{"formula": "gas-phase dissociative ionization e⁻ + SH(NEt2) → SH + NEt2⁺ (rearranged) + 2 e⁻", "xc": "B2GP-PLYP-D3(BJ)//ωB97X-D3(BJ)", "remark": "not checked against measurements", "thermochemical threshold energy at 0 K [eV]": 7.50}
{"formula": "F⁺ fragment ion production via e⁻ + CH2FCN → CH2CN + F⁺ + 2e⁻ in the gas phase", "case": "parent molecule: fluoroacetonitrile", "xc": "ωB97M-V//ωB97X-D3(BJ)", "thermochemical threshold energy at 0 K [eV]": 21.64}
{"formula": "production of OH⁻ plus SiF3 by dissociative attachment of a free electron to vapor-phase SiF3(OH)", "xc": "CCSD(T)//ωB97X-D3(BJ)", "remark": "not checked against measurements", "thermochemical threshold energy at 0 K [eV]": 4.22}
{"formula": "electron-impact ion-pair formation from gas-phase LaBr2 giving LaBr⁺ and Br⁻", "xc": "B2GP-PLYP-D3(BJ)//ωB97X-D3(BJ)", "remark": "not checked against measurements", "thermochemical threshold energy at 0 K [eV]": 7.12}
{"formula": "electron-attachment-induced fragmentation of vapor-phase SOCl2 into SOCl⁻ and neutral Cl", "xc": "PBE0-D3(BJ)//ωB97X-D3(BJ)", "remark": "not checked against measurements; a ground state's spin is unsure", "thermochemical threshold energy at 0 K [eV]": 0.45}
{"formula": "the gas-phase ion-pair formation e⁻ + Sn(OMe)2 → Sn(OMe)⁺ + OCH3⁻ + e⁻", "xc": "PBE0-D3(BJ)//ωB97X-D3(BJ)", "remark": "not checked against measurements", "thermochemical threshold energy at 0 K [eV]": 8.41}
{"formula": "gas-phase dissociative ionization e⁻ + AlH(OMe) → Al(OMe) + H⁺ + 2 e⁻", "xc": "PBE0-D3(BJ)//ωB97X-D3(BJ)", "remark": "not checked against measurements", "thermochemical threshold energy at 0 K [eV]": 15.11}
{"formula": "electron-attachment-induced fragmentation of vapor-phase TeH(NCO) into Te(NCO)⁻ and neutral H", "xc": "B2GP-PLYP-D3(BJ)//ωB97X-D3(BJ)", "remark": "not checked against measurements", "thermochemical threshold energy at 0 K [eV]": 0.05}
{"formula": "gas-phase dissociative electron attachment e⁻ + Hf(MeCp)(NMe2)2 → Hf(NMe2)2 + MeCp⁻", "xc": "B2GP-PLYP-D3(BJ)//ωB97X-D3(BJ)", "remark": "not checked against measurements", "thermochemical threshold energy at 0 K [eV]": 2.62}
{"formula": "the gas-phase dissociative ionization e⁻ + TaF3(NH2) → TaF2(NH2) + F⁺ + 2 e⁻", "xc": "ωB97M-V//ωB97X-D3(BJ)", "remark": "not checked against measurements", "thermochemical threshold energy at 0 K [eV]": 23.16}
{"formula": "gas-phase dissociative ionization e⁻ + InCl2(NEtMe) → InCl2⁺ + NEtMe + 2 e⁻", "xc": "ωB97M-V//ωB97X-D3(BJ)", "remark": "not checked against measurements", "thermochemical threshold energy at 0 K [eV]": 10.47}
{"formula": "Cl⁺ fragment ion production via e⁻ + BCl(OH)2 → B(OH)2 + Cl⁺ + 2e⁻ in the gas phase", "xc": "r2SCAN-D4//ωB97X-D3(BJ)", "remark": "not checked against measurements", "thermochemical threshold energy at 0 K [eV]": 18.13}
{"formula": "gas-phase ion-pair formation e⁻ + MoCl(PMe3)2 → MoCl(PMe3)⁻ + PMe3⁺ + e⁻", "xc": "ωB97M-V//ωB97X-D3(BJ)", "remark": "not checked against measurements", "thermochemical threshold energy at 0 K [eV]": 8.24}
{"formula": "gas-phase dissociative electron attachment e⁻ + RuMeCl2 → RuCl2 + CH3⁻", "xc": "B2GP-PLYP-D3(BJ)//ωB97X-D3(BJ)", "remark": "not checked against measurements", "thermochemical threshold energy at 0 K [eV]": 1.94}
{"formula": "the gas-phase dissociative electron attachment e⁻ + iPr-amd → CH3CNCH(CH3)2 + NiPr⁻", "case": "parent molecule: the neutral radical of the N,N'-diisopropylacetamidinato ligand", "xc": "B2GP-PLYP-D3(BJ)//ωB97X-D3(BJ)", "remark": "not checked against measurements", "thermochemical threshold energy at 0 K [eV]": 3.07}
{"formula": "gas-phase ion-pair formation e⁻ + SnH2(NCMe) → SnH(NCMe)⁺ + H⁻ + e⁻", "case": "NCMe: acetonitrile", "xc": "B2GP-PLYP-D3(BJ)//ωB97X-D3(BJ)", "remark": "not checked against measurements", "thermochemical threshold energy at 0 K [eV]": 7.91}
{"formula": "the gas-phase dissociative ionization e⁻ + B(SiCl3)Cl2 → BCl2 + SiCl3⁺ + 2 e⁻", "xc": "ωB97M-V//ωB97X-D3(BJ)", "remark": "not checked against measurements", "thermochemical threshold energy at 0 K [eV]": 11.58}
{"formula": "electron-attachment-induced fragmentation of vapor-phase CCl2I2 into CCl2I⁻ and neutral I", "xc": "B2GP-PLYP-D3(BJ)//ωB97X-D3(BJ)", "remark": "not checked against measurements", "thermochemical threshold energy at 0 K [eV]": -0.48}
{"formula": "electron-impact ion-pair formation from gas-phase IrClBr giving IrCl⁺ and Br⁻", "xc": "PBE0-D3(BJ)//ωB97X-D3(BJ)", "remark": "not checked against measurements", "thermochemical threshold energy at 0 K [eV]": 9.22}
{"formula": "gas-phase ion-pair formation e⁻ + WCl5(NHMe2) → WCl4(NHMe2)⁺ + Cl⁻ + e⁻", "xc": "ωB97M-V//ωB97X-D3(BJ)", "remark": "not checked against measurements", "thermochemical threshold energy at 0 K [eV]": 6.59}
{"formula": "ionizing electron–Co(CO)(NO)(PH3) collision producing Co(CO)(NO) + PH3⁺ + 2e in the gas phase", "xc": "PBE0-D3(BJ)//ωB97X-D3(BJ)", "remark": "not checked against measurements", "thermochemical threshold energy at 0 K [eV]": 10.91}
{"formula": "gas-phase dissociative electron attachment e⁻ + SiH2Et → SiHEt + H⁻", "xc": "ωB97M-V//ωB97X-D3(BJ)", "remark": "not checked against measurements", "thermochemical threshold energy at 0 K [eV]": 1.99}
{"formula": "the gas-phase dissociative ionization e⁻ + Ga(acac) → Ga⁺ + acac + 2 e⁻", "case": "acac: acetylacetonato", "xc": "B2GP-PLYP-D3(BJ)//ωB97X-D3(BJ)", "remark": "not checked against measurements", "thermochemical threshold energy at 0 K [eV]": 10.43}
{"formula": "gas-phase dissociative electron attachment e⁻ + MnMe → Mn + CH3⁻", "xc": "CCSD(T)//ωB97X-D3(BJ)", "remark": "not checked against measurements; a ground state's spin is unsure", "thermochemical threshold energy at 0 K [eV]": 1.27}